{"compound": "5-atom Al cluster on the bare TiC(100) surface", "system": "unreacted adsorbed state", "method": "RPBE", "remark": "the same calculation in r2SCAN+rVV10 missed its lab check; a larger cell may hold a lower, longer shape", "energy of the heaped or upright form relative to the flat-lying form [eV]": 0.65}
{"compound": "1T-HfS₂-monolayer-supported Re4 cluster", "system": "unreacted adsorbed state", "method": "HSE06+D3(BJ)//r2SCAN+rVV10", "remark": "the same calculation in r2SCAN+rVV10 missed its lab check; rests on an intact structure that is metastable against reacting with the surface; the flat form isn't level", "energy of the heaped or upright form relative to the flat-lying form [eV]": -0.08}